{"compound": "MoO2Br2 adsorbed on Si-terminated hexagonal MoSi2(10-11)", "method": "rev-vdW-DF2", "longest Mo–O bond in the adsorbed species [Å]": 1.96}